Calculated properties

r²SCAN gives an O atom (bonded to 2 Ga and 1 Zn; 3.13 Å from the defect) at interstitial H (charge -1; as a hydroxyl; nearest metals Ga at 2.3 Å, Zn at 2.5 Å, Ga at 2.7 Å, Zn at 2.8 Å and Ga at 2.9 Å) in amorphous Ga-Zn mixed oxide with a molar Ga-to-Zn ratio of 2:1 (remark: not checked against measurements; a learned potential made the glass; metals trap two of the electrons; without the cell's charged background, about 0.2 eV higher per unit of positive charge; with the core hole its sign may differ) an initial-state O 1s core-level binding energy shift relative to the O average in the defect-free film of 0.22 eV and an initial-state O 1s core-level shift (CLS) from the same atom's binding energy in the pristine structure of 0.59 eV.
r²SCAN+rVV10 gives the band of the Zn-C stretch of CH2 bonded to C and Zn (one mode per cell) at the reacting site after the step ZnEt2 → ZnEt* + Et* on Mo(110) with no preadsorbed species (slab model with a cell area of 1.1 nm²) (remark: not checked against measurements; the product may have lower forms) an IR intensity per cell with the field normal to the surface of 6.4 km/mol.
PBEsol on HSE06 geometries predicts that the complex formed by N incorporated on the O sublattice and S incorporated on the O sublattice in monoclinic HfO2 [P21/c] (charge 0, spin 1/2, on the O site with 4 Hf at a mean 2.20 Å and the O site with 3 Hf at a mean 2.08 Å, about C1 symmetry, nucleus: Hf with 6 O at 2.04 to 2.25 Å and 1 N at 2.33 Å, 2.33 Å from the atom with the most spin) (remark: this charge is never the stable one) has an atomic spin population (Voronoi partitioning) of 0.038 electrons.
PBE0-D3(BJ) on r²SCAN+rVV10 geometries gives one N2 molecule in silicon-rich hydrogenated amorphous silicon nitride (SiN:H) with 13% H (modelled as Si52N56H16) (at one cell's lowest site, centred 2.24 Å from the nearest atom of the undisturbed glass, closest contact N to H 2.14 Å) (remark: not checked against measurements; the glass is a bond-switching model; for the intact gas, which may also react with the glass) a solution energy (relative to the free gas, negative if bound) of 0.06 eV.
r²SCAN+rVV10 on rescaled r²SCAN geometries gives interstitial Br in Ti2N [P42/mnm] (in equilibrium with HBr and H2 at 1 bar each, compound phases excluded) (remark: not checked against measurements) a log₁₀ solubility of Br (Br/host atomic ratio) at 100 °C of -62.4, a log₁₀ solubility of Br (Br/host atomic ratio) at 400 °C of -36.9 and a log₁₀ solubility of Br (Br/host atomic ratio) at 800 °C of -25.0.
BEEF-vdW on rev-vdW-DF2 geometries gives an ordered monolayer of the amine C10H6F17N (R-NH2 → RNH2*, R = 1H,1H,2H,2H-perfluorodecyl) on clean wz-ZnO(10-10) surface (remark: this kind of calculation missed its lab check) a SAM packing density with the lowest energy per adsorbate (1.99 vs 2.39 vs 2.98) of 2.98 molecules/nm².
r²SCAN molecular dynamics gives the recoil ejection of Cl from the surface of slab of Si(100)-(2×1) with each dimer atom capped by one H and HCl subsequently added at an areal density of 5.1 nm⁻² (kick along the outward normal to the Cl atom, which has 1 Cl-Si bond to the surface and is outermost, 1.18 nm² cell at 0 K, one trajectory after a recoil of 4.585 eV, the departing fragment being the kicked atoms with any ligands that hung on them, less any that have broken away) a m_sph of the departing fragment at t = 297.62 fs of 0.11 μ_B and a m_sph of the departing fragment at t = 471.42 fs of 0.10 μ_B.
PBE0-D3(BJ)/SMD//B3LYP-D4 gives HF-induced splitting of Zn(OH)(H2O)2-SH (ZnS model cluster) at its Zn–S bond under aqueous conditions (1 M etchant, 3 more waters treated explicitly, bond from the metal to the incoming group forms first) (remark: this method missed its lab check; includes the metal's uptake of water; the metal may hold too few waters) a ΔG of the reactant complex vs. separated reactants (25 °C) of -41.5 kJ/mol, a Gibbs free energy change at 25 °C from the separated reactants to transition state 1 (Zn-F bond-forming step) of -4.0 kJ/mol, a G_rel of the intermediate after coordination of a new non-water ligand to the metal and before bond cleavage (25 °C, reference: separated reactants) of -43.4 kJ/mol, a ΔG(isolated reactants → transition state 2) for cleavage of the Zn–S bond at 25 °C of 29.4 kJ/mol and a product-complex free energy at 25 °C, referenced to the free reactants of 16.5 kJ/mol.
HSE06 predicts that O_i near the a-Al2O3/a-In3GaZn2O8 interface (site 3.4 Å deep on the a-In3GaZn2O8 side of interface 2, coordination 1 In + 1 O + 1 Zn for q = 0, 1 In + 2 Zn for q = -2) (remark: one site in one model; the glass itself may hold the carrier; the defect moves or rebonds away from this site; not converged with the cell's size; its depth differs with its charge; this method missed its lab check; includes rebonding) has a mass-weighted displacement ΔQ between charge states 0 and -2 of 13.9 amu^½ Å.
LAK on r²SCAN geometries gives an O atom (bonded to 1 In and 3 Zn at 2.02 to 2.17 Å) in amorphous In-Zn mixed oxide with a molar In-to-Zn ratio of 1:3 (undefected host, quenched structure no. 6) (remark: such values missed their lab check; a learned potential made the glass) a ¹⁷O NMR quadrupolar coupling parameter C_Q of 3.10 MHz.
optB88-vdW//rev-vdW-DF2 gives the reaction Al(EtCp)(CH3)2* → Al(EtCp)(CH3)* + CH3* on Al-terminated Ni2Al3(10-11) (remark: this method puts whole depositions too far uphill; an adsorbate's ring lies on the surface, and has nearly left its metal) a reaction energy at infinite separation of the adsorbed species of -0.22 eV.
GGA-PBEsol predicts that a TiO2/SiO2 superlattice (anatase structure, (100) orientation) (2 and 1 cation planes in turn, stress-free, space group P1, the ideal anatase cell's axes, single domain at 0 K and fixed strain) (remark: the same calculation in r2SCAN+rVV10 missed its lab check) has a relative permittivity perpendicular to the layers, evaluated between ±1 MV/cm of 29.0, a ΔP at 1 MV/cm normal to the layers, stiffer sense of 2.47 μC cm⁻², an energy density stored under 1 MV/cm along the superlattice normal, stiffer sense of 1.23 J/cm³, a ΔP at 1 MV/cm normal to the layers, softer sense of 2.49 μC cm⁻² and a U at 1 MV/cm along the stacking direction, softer polarity of 1.24 J/cm³.